DFT results

| Compound | Space group | Case | Functional | Remark | Result |
|---|---|---|---|---|---|
| Ni1 Pd1 Si1 | P-62m | ε_biax = +1% in the (11-20) plane | DFT-PBE | - | cell volume per atom 12.9 Å³/atom |
| Bi2 Ca1 Mg2 | P-3m1 | biaxially strained by +1% in the (0001) plane, cell otherwise fixed | DFT-PBEsol | - | nearest-neighbor distance averaged over all atoms 3.010 Å; smallest first-neighbour distance of magnesium 2.938 Å; longest Mg–neighbour distance in the first coordination sphere 2.979 Å |
| Al2 Fe1 O6 Sc1 | P-3m1 | - | PET-OMat-S (machine-learned potential) | not the ground state; without LO-TO splitting | highest optical phonon frequency at Γ 732 cm⁻¹ |
| Ba1 Sb2 | Pa-3 | - | DFT-PBEsol | - | density of electronic states g(E) within roughly 0.4 eV on either side of the Fermi level 1.203 states/eV per atom; relative energy vs. the P21/m polymorph 550.5 meV per atom |